First-principles data

| compound | space group | method | result |
|---|---|---|---|
| KBe₂MoF₈ | R3̄, #148 | r2SCAN+U | absolute value of eQV_zz/h at the beryllium nucleus 0.585 MHz; highest-frequency Be NQR line 0.293 MHz; principal EFG component V_zz at the Mo site -1.54 ×10²¹ V/m²; Mo quadrupolar asymmetry parameter η_Q 0.00; absolute value of eQV_zz/h at the molybdenum nucleus 0.817 MHz; highest-frequency Mo NQR line 0.245 MHz |
| Sc₃S₂ | R3̄c, #167 | r²SCAN | absolute value of eQV_zz/h at the sulfur nucleus 1.94 MHz; highest-frequency S NQR line 0.970 MHz |
| LaNbRh₂Bi₂ | Pmn2₁, #31 | r²SCAN | absolute value of eQV_zz/h at the niobium nucleus 11.9 MHz; highest-frequency Nb NQR line 1.99 MHz |
| CaRu₂Si₂ | Fddd, #70 | r²SCAN | absolute value of eQV_zz/h at the ruthenium nucleus 123 MHz; highest-frequency Ru NQR line 37.0 MHz; principal EFG component V_zz at the Si site 6.72 ×10²¹ V/m²; Si quadrupolar asymmetry parameter η_Q 0.76 |
| La3CoAl | C2/m | r²SCAN | absolute value of eQV_zz/h at the aluminum nucleus 4.63 MHz; highest-frequency Al NQR line 1.27 MHz |
| Rb₂OsI₂Br₄ | Fmmm, #69 | r2SCAN+rVV10 | absolute value of eQV_zz/h at the iodine nucleus 928 MHz; highest-frequency I NQR line 276 MHz |
| Nb2PtSe4S2 | C2/m | r2SCAN+rVV10 | absolute value of eQV_zz/h at the sulfur nucleus 1.93 MHz; highest-frequency S NQR line 1.10 MHz |
| Cs2RbLaF6 | P21/c | r²SCAN | absolute value of eQV_zz/h at the rubidium nucleus 4.37 MHz; highest-frequency Rb NQR line 2.30 MHz; principal EFG component V_zz at the La site 2.88 ×10²¹ V/m²; La quadrupolar asymmetry parameter η_Q 0.26; absolute value of eQV_zz/h at the lanthanum nucleus 14.4 MHz; highest-frequency La NQR line 3.05 MHz |
| BaMo₃As₃ | P6₃/m, #176 | r²SCAN | absolute value of eQV_zz/h at the molybdenum nucleus 4.96 MHz; highest-frequency Mo NQR line 1.41 MHz; principal EFG component V_zz at the As site 9.12 ×10²¹ V/m²; As quadrupolar asymmetry parameter η_Q 0.36; absolute value of eQV_zz/h at the arsenic nucleus 68.6 MHz; highest-frequency As NQR line 35.0 MHz |
| BaLaAg₂ | Pmn2₁, #31 | r²SCAN | absolute value of eQV_zz/h at the lanthanum nucleus 45.7 MHz; highest-frequency La NQR line 9.78 MHz |
| Cs₂TlInI₆ | R3̄, #148 | r2SCAN+rVV10 | absolute value of eQV_zz/h at the iodine nucleus 687 MHz; highest-frequency I NQR line 206 MHz |
| MgCu₃Ga₃ | R3̄, #148 | r²SCAN | absolute value of eQV_zz/h at the copper nucleus 14.4 MHz; highest-frequency Cu NQR line 7.41 MHz; principal EFG component V_zz at the Ga site -9.12 ×10²¹ V/m²; Ga quadrupolar asymmetry parameter η_Q 0.53; absolute value of eQV_zz/h at the gallium nucleus 37.7 MHz; highest-frequency Ga NQR line 19.7 MHz |